At the HSE level, delafossite copper aluminum oxide (space group R-3m, no. 166) (+1% strain applied along the [0001] axis) shows an average lateral strain of -0.213 %.
According to r²SCAN, GeSi5 (space group P-3m1, no. 164) (+1% strain applied along the [0001] axis) has an average lateral strain of -0.152 %.